| Crystal | Space group | Case | Method | Remark | Substitution energy E_sub [eV] |
|---|---|---|---|---|---|
| CsRbCl2 | P4/mmm | Sr substituting for Rb, under +2% of biaxial strain in the (001) plane, 1 in 8 | PBE | - | 1.46 |
| CaMgF4 | P4/mmm | Bi incorporated on the Ca sublattice, 1 in 4 | PET-OMat-S (machine-learned potential) | - | 7.42 |
| NbW3S8 | Pmm2 | As incorporated on the S sublattice (site 3 of 4), 1 in 16 | LDA | doubtful: it includes the strain energy of another functional's geometry | 2.58 |
| CdZnSSe | R3m | Ag incorporated on the Zn sublattice, 1 in 7 | PBE+D3(BJ) | doubtful: it includes the strain energy of another functional's geometry | 1.70 |
| GeSi3 | P3m1 | As substituting for Si (site 5 of 9), 1 in 27 | PBEsol | doubtful: it includes the strain energy of another functional's geometry | 0.52 |
| Ge3Si3N8 | P-6 | O substituting for N (next to 2 Ge and 1 Si), 1 in 16 | MACE-MPA-0 (machine-learned potential) | - | -1.70 |
| InAlN2 | R3m | Se incorporated on the N sublattice (next to 1 Al and 3 In), 1 in 14 | LDA | doubtful: it includes the strain energy of another functional's geometry | 3.32 |
| SrLaAlO4 | I4mm | Pb incorporated on the Al sublattice, 1 in 5 | r²SCAN | - | 9.18 |
| trirutile MgTa2O6 | - | Ti incorporated on the Ta sublattice, 1 in 8 | PBE | - | 1.93 |
| ε-TaN | P-62m | O incorporated on the N sublattice, 1 in 18 | PBE | doubtful: it includes the strain energy of another functional's geometry | -0.39 |
| tetragonal scheelite BiVO4 | I41/a | Mg incorporated on the Bi sublattice, 1 in 4 | r²SCAN | doubtful: it includes the strain energy of another functional's geometry | -0.85 |
| Hf3TiSe8 | P2/m | Br incorporated on the Se sublattice (site 3 of 4), 1 in 16 | SevenNet-l3i5 (machine-learned potential) | doubtful: it includes the strain energy of another functional's geometry | -0.27 |
| NbSiC2 | R3m | Bi incorporated on the Si sublattice, 1 in 7 | PBEsol | - | 3.16 |
| pyrite-type PtSb2 | Pa-3 | Sn incorporated on the Sb sublattice, 1 in 16 | PBEsol | - | 0.24 |
| TaNb3P4 | C2 | O incorporated on the P sublattice (site 3 of 3), 1 in 16 | r²SCAN | - | -0.33 |
| laitakarite (Bi4Se3) | R-3m | S incorporated on the Se sublattice (3-fold site), 1 in 12 | rev-vdW-DF2 | - | -0.05 |
| hcp Co | - | substitutional Au, 1 in 36 | MACE-MPA-0 (machine-learned potential) | - | 1.04 |
| SrGa2H2 | P-3m1 | Ta incorporated on the Sr sublattice, 1 in 8 | rSCAN | doubtful: it includes the strain energy of another functional's geometry | 5.29 |
| ScTaC2 | R-3m | B substituting for C, 1 in 14 | PBEsol | - | 1.14 |
| NbTiAl10 | P312 | Zn incorporated on the Al sublattice (site 2 of 5), 1 in 30 | PBEsol | - | 0.51 |
| Hf4SSe6Te | Pm | P incorporated on the Se sublattice (site 4 of 6), 1 in 12 | optB88-vdW | doubtful: it includes the strain energy of another functional's geometry | 1.69 |
| CoS2 | Pa-3 | P incorporated on the S sublattice, 1 in 16 | MACE-MPA-0 (machine-learned potential) | - | -0.50 |
| In5GaP6 | Pm | Cd incorporated on the In sublattice (site 1 of 5), 1 in 10 | PBE+D3(BJ) | doubtful: it includes the strain energy of another functional's geometry | 1.02 |
| In2AsP | P3m1 | Cd incorporated on the In sublattice (next to 1 As and 3 P), 1 in 18 | PET-OMat-S (machine-learned potential) | - | 0.49 |
| Ga | Cmce | Si substituting for Ga, 1 in 32 | MACE-MPA-0 (machine-learned potential) | - | 0.51 |
| AlCu | P-1 | Zn incorporated on the Al sublattice (next to 5 Al and 6 Cu), 1 in 15 | PBE | doubtful: it includes the strain energy of another functional's geometry | 0.12 |
| Y2C2IBr | - | Se incorporated on the Br sublattice in a sheet, 1 in 4 | MACE-MPA-0 (machine-learned potential) | - | 0.97 |
| CuSb2GaTe5 | P3m1 | I incorporated on the Te sublattice (site 5 of 5), 1 in 20 | PBE+D3(BJ) | - | -0.42 |
| Zr3VC4 | Pm-3m | Ta incorporated on the vanadium sublattice, 1 in 4 | PBEsol | - | -1.64 |
| CoNiCu2Al6 | P3m1 | Cd incorporated on the Cu sublattice (next to 8 Al and 3 Co), 1 in 6 | r2SCAN+SOC | doubtful: it includes the strain energy of another functional's geometry | 1.49 |
| SrPd2As2 | I4/mmm | La incorporated on the Sr sublattice, 1 in 5 | r²SCAN | - | -0.75 |
| Pb2ZrTiO6 | Pm | F substituting for O (next to 2 Zr), 1 in 18 | PBE | - | -0.15 |